Calculated properties

1. fluorinated w-ZnO(101̄0), 11.9 F nm⁻², surface Zn atom (bonded to 2 F and O, and to Cl of the adsorbate; 1.2 Å below the adsorbate-free surface's top heavy atom) beside reacted ZrCl4 (split into Cl3F2Zr (with F2 from the slab, on O and Zn) and Cl (on Zn)), surface concentration Γ = 0.75 nm⁻²: r2SCAN on r2SCAN+rVV10 geometries (remark: the surface is metastable, as it has a lower form; other products may be lower) atoms-in-molecules (AIM) charge on Zn in the ground state 1.39 e, atoms-in-molecules (AIM) charge on Zn with the core vacancy present and its charge counted 1.98 e